CdMgW2O8 in P2 was studied in SevenNet-l3i5 (machine-learned potential) (remark: without LO-TO splitting), where its highest zone-center phonon equals 838 cm-1.
Within r2SCAN, NbMoN2 in P3m1 (+1.5% shear strain between [1-100] and [0001]) is found to have a density of states within about 0.2 eV of the Fermi level of 0.311 states/eV per atom, an energy relative to the unstrained cell of 1.734 meV/atom and a shear stress of 3.547 GPa.
Cd₃SnTe₄ in #139 was studied in PET-OMAD-S (machine-learned potential), where its transverse speed of sound in a polycrystal equals 1.796 km/s and its elastic Debye temperature equals 197.2 K.
AlBN2 in R3m (-0.5% uniaxial strain along [0001]) was studied in LDA, where its electron effective mass equals 0.41 m_e.
A free-standing 2D crystal of chromium silicon tritelluride (ε_biax = +3% in plane) was studied in RPBE, where its magnetic moment equals 0.60 μB/atom.
TiO2 in Fm-3m (on the lattice of HfO2) was studied in rSCAN, where its calculated band gap equals 1.34 eV. In experiments on TiO2 (TiO2(B)), the band gap is 3.0 eV (n-type).
Ni₂TlS₂ in #139 was studied in PET-OMat-S (machine-learned potential), where its formation energy equals -0.33 eV/atom.
Within PBE, ZrGeSiO₆ in #3 (at a pressure of 5 GPa) (remark: doubtful) is found to have a hole mass (harmonic mean over directions) of 2.696 m_e.
CoNiGeSi in #11 was studied in PBEsol, where its mean distance from the Co site to its 10 nearest neighbours equals 2.476 Å.
A free-standing 2D crystal of TaMoSe₄ was studied in PBE, where its work function equals 5.43 eV.
Within LDA, Au₃Cd in #225 (remark: doubtful: it includes the strain energy of another functional's geometry) is found to have a formation energy of -0.10 eV/atom.
Within CHGNet 0.3.0 (machine-learned potential), MnTi₂O₄ in #227 (uniaxial ε_[110] = +1.5%, ε_⊥ = 0) is found to have an energy relative to the unstrained cell of 1.078 meV/atom and a uniaxial stress, positive in tension of 1.958 GPa.
A free-standing 2D crystal of YInTe₂Cl₂ was studied in PBEsol (remark: doubtful), where its ionization potential equals 5.79 eV.
Sr₂ZrTiO₆ in #87 was studied in r2SCAN, where its energy relative to the Amm2 structure equals -26.20 meV/atom.
Within r2SCAN+rVV10, InGaS2 in P-6m2 is found to have a lowest optical phonon at the zone centre (negative if imaginary) of 21.75 cm⁻¹.
NaO in P-62m was studied in PBEsol, where its lowest optical phonon at the zone centre (negative if imaginary) equals 148.5 cm⁻¹, its mean electronic relative permittivity equals 2.506, its long-wavelength refractive index (mean over directions) equals 1.583 and its birefringence (extraordinary less ordinary index) equals 0.137.
Within PBEsol, a sheet of TiSSe (remark: doubtful) is found to have a work function of 5.50 eV.
Within PET-OMAD-S (machine-learned potential), Co₂ZrSi₆ in #164 (biaxial ε_∥ = +1%, (112̄0) plane) is found to have an energy relative to the unstrained cell of 2.296 meV/atom and a mean in-plane stress, positive in tension of 2.521 GPa.
Ag₂KInF₆ in #225 was studied in PBE0@PBE, where its calculated smallest direct gap equals 5.628 eV.
Within LDA, WReS2Se2 in P-6m2 is found to have a density of states within about 0.2 eV of the Fermi level of 0.520 states/eV per atom and a largest spin moment on one atom of 0.000 μB.
Within PBEsol, a sheet of CoBrCl is found to have a work function of 5.81 eV.
Sb₃GaAs₄ in #160 was studied in r2SCAN, where its volume equals 34.0 Å³/atom.
Within PET-OMAD-S (machine-learned potential), TaAl in #166 is found to have a formation energy of -0.09 eV/atom. As measured, TaAl (phase not stated) has a formation enthalpy of -19.2 kcal/mol (298 K).
GeSSe in #164 was studied in PBE+D3(BJ), where its volume equals 20.8 Å³/atom.